First-principles data

formula & symmetry & system & method & energy quantum of the softest of the three localised oxygen vibrations with the host held fixed [meV] & energy quantum of the second-highest of the three localised oxygen vibrations with the host held fixed [meV] & energy of the highest of the three local vibrational modes of O in a frozen host lattice [meV] \\
\hline
MoN & Pnma & interstitial O, most stable site, O takes a site of N and pushes that atom out, O next to 6 Mo and 4 N, host N displaced off the lattice sites & DFT-r2SCAN & 37 & 46 & 53 \\
ZrB$_{2}$ & P6/mmm & O$_{i}$, another low-energy configuration, O with 1 neighboring B, 1.29 Å from the closest B site of the perfect crystal & DFT-r2SCAN & 84 & 84 & 91 \\